Calculated properties

At the TASK level, cubic Al3InN4 [Pm-3m] shows an optical absorption threshold at 10 per micron of 5.768 eV, a power reflection coefficient at 589 nm of 13.93 %, a refractive index at 589 nm of 2.191, an extinction coefficient at 589 nm of 0.000, a refractive index at 193 nm of 2.767 and an extinction coefficient at 193 nm of 0.284.

At the PET-OMAD-S (machine-learned potential) level, monoclinic Ta5Ag [C2/m] shows a cell volume per atom of 17.6 A^3/atom.